Calculated properties

Formula	Symmetry	Case	Theory	Remark	Result
tetragonal FeIr2Pt	No. 119	(100)-oriented surface, 7.6-Å-thick slab	GGA-PBEsol	-	electronic density of states near the Fermi level (within about 0.2 eV) 1.142 states/eV per atom; spin polarization P close to the Fermi level -14.31 %; maximum spin magnetic moment on a single atom 3.046 μ_B
Rb3As2	C2/c	(110) surface, 6.3 Å film	r²SCAN	-	electronic density of states near the Fermi level (within about 0.2 eV) 0.601 states/eV per atom
tetragonal In4Pt	No. 125	(101)-oriented surface, 6.4-Å-thick slab	r²SCAN	doubtful	electronic density of states near the Fermi level (within about 0.2 eV) 0.481 states/eV per atom
rhombohedral Cu2Sn3	No. 167	-	r²SCAN	-	electronic density of states near the Fermi level (within about 0.2 eV) 0.379 states/eV per atom
HfCoPt2	I4/mmm	(100) surface, 5.8 Å film	HSE	-	electronic density of states near the Fermi level (within about 0.2 eV) 0.462 states/eV per atom; spin polarization P close to the Fermi level -27.69 %; maximum spin magnetic moment on a single atom 1.972 μ_B
tetragonal BaGa	No. 139	(100)-oriented surface, 7.3-Å-thick slab	GGA-PBEsol	-	electronic density of states near the Fermi level (within about 0.2 eV) 0.954 states/eV per atom
La2Ni2GeSi	P-6m2	(11-20) surface, 8.1 Å film	GGA-PBEsol	-	electronic density of states near the Fermi level (within about 0.2 eV) 1.127 states/eV per atom
monoclinic C4MoSi3	No. 8	(010)-oriented surface, 7.7-Å-thick slab	HISS	-	electronic density of states near the Fermi level (within about 0.2 eV) 0.156 states/eV per atom
Ti6MnP2	P-62m	(10-10) surface, 5.9 Å film	GGA-PBEsol	-	electronic density of states near the Fermi level (within about 0.2 eV) 1.072 states/eV per atom; spin polarization P close to the Fermi level -7.78 %; maximum spin magnetic moment on a single atom 0.565 μ_B
TiW2Mn	F-43m	(110) surface, 8.6 Å film	r²SCAN	doubtful	electronic density of states near the Fermi level (within about 0.2 eV) 0.827 states/eV per atom; spin polarization P close to the Fermi level -14.76 %; maximum spin magnetic moment on a single atom 3.577 μ_B
trigonal Al2C2TaTi3	No. 156	(11-20)-oriented surface, 4.6-Å-thick slab	HSE	-	electronic density of states near the Fermi level (within about 0.2 eV) 0.446 states/eV per atom
tetragonal IrTaTi2	No. 123	(110)-oriented surface, 8.7-Å-thick slab	LDA	-	electronic density of states near the Fermi level (within about 0.2 eV) 0.999 states/eV per atom
RhCo2	P4/nmm	-	GGA-PBEsol	-	electronic density of states near the Fermi level (within about 0.2 eV) 1.306 states/eV per atom; spin polarization P close to the Fermi level -27.30 %; VRH shear modulus G 123.6 GPa; VRH Young's modulus 317.5 GPa; C11 433.5 GPa; C12 113.0 GPa
hexagonal Ga3PtSn2Y3	No. 189	(10-10)-oriented surface, 6.3-Å-thick slab	r²SCAN	doubtful	electronic density of states near the Fermi level (within about 0.2 eV) 0.426 states/eV per atom
Ti4InSbN2	P-6m2	(11-20) surface, 7.9 Å film	SCAN+rVV10	-	electronic density of states near the Fermi level (within about 0.2 eV) 0.598 states/eV per atom
Zr3Co2PtAl3	P-62m	(10-10) surface, 18.0 Å film	rVV10	-	electronic density of states near the Fermi level (within about 0.2 eV) 0.733 states/eV per atom
rhombohedral Cu2Ni3	No. 166	(10-11)-oriented surface, 8.5-Å-thick slab	optB88-vdW	-	electronic density of states near the Fermi level (within about 0.2 eV) 1.201 states/eV per atom; spin polarization P close to the Fermi level -67.78 %; maximum spin magnetic moment on a single atom 0.672 μ_B
orthorhombic Ag2GaSnSr	No. 44	-	vdW-DF3-opt2	-	electronic density of states near the Fermi level (within about 0.2 eV) 0.487 states/eV per atom
trigonal BPt	No. 164	(10-10)-oriented surface, 13.3-Å-thick slab	r²SCAN	-	electronic density of states near the Fermi level (within about 0.2 eV) 0.208 states/eV per atom
SrIrCuO5	C2/c	(110) surface, 10.1 Å film	r²SCAN	-	electronic density of states near the Fermi level (within about 0.2 eV) 0.251 states/eV per atom; spin polarization P close to the Fermi level -17.49 %; maximum spin magnetic moment on a single atom 1.046 μ_B
orthorhombic Ag2BaInSn	No. 44	-	r²SCAN	-	electronic density of states near the Fermi level (within about 0.2 eV) 0.400 states/eV per atom
rhombohedral MgSc2YZn4	No. 166	(10-10)-oriented surface, 6.8-Å-thick slab	r²SCAN	-	electronic density of states near the Fermi level (within about 0.2 eV) 0.784 states/eV per atom
rhombohedral KS2Ti	No. 160	(11-20)-oriented surface, 5.3-Å-thick slab	GGA-PBEsol	-	electronic density of states near the Fermi level (within about 0.2 eV) 0.456 states/eV per atom
Y5NiAu4	P4/mmm	(101) surface, 6.9 Å film	HSE	-	electronic density of states near the Fermi level (within about 0.2 eV) 0.525 states/eV per atom
BaFeN3	C2/m	(010) surface, 8.9 Å film	r²SCAN	-	electronic density of states near the Fermi level (within about 0.2 eV) 0.121 states/eV per atom; spin polarization P close to the Fermi level 63.56 %; maximum spin magnetic moment on a single atom 1.735 μ_B
triclinic ordered Mg0.8Zn0.2In	No. 2	(100)-oriented surface, 10.1-Å-thick slab	HSE	-	electronic density of states near the Fermi level (within about 0.2 eV) 0.321 states/eV per atom
cubic Cu2P	No. 225	-	TM	-	electronic density of states near the Fermi level (within about 0.2 eV) 0.396 states/eV per atom; Fermi-surface average of v_F 7.665 10⁵ m/s
IrRh3	I4/mmm	(100) surface, 9.5 Å film	LDA	doubtful	electronic density of states near the Fermi level (within about 0.2 eV) 1.442 states/eV per atom
orthorhombic BiCu	No. 51	atomically thin sheet, 1 layer thick	r2SCAN+D3(BJ)	-	electronic density of states near the Fermi level (within about 0.2 eV) 0.272 states/eV per atom
monoclinic AgAl5Co2Cu2	No. 8	(010)-oriented surface, 6.0-Å-thick slab	r²SCAN	-	electronic density of states near the Fermi level (within about 0.2 eV) 0.500 states/eV per atom
orthorhombic AlRu3Sc2	No. 65	(010)-oriented surface, 19.7-Å-thick slab	vdW-DF3-opt2	-	electronic density of states near the Fermi level (within about 0.2 eV) 0.942 states/eV per atom
Y2Ge5	Pmmn	(100) surface, 5.8 Å film	r²SCAN	doubtful	electronic density of states near the Fermi level (within about 0.2 eV) 0.611 states/eV per atom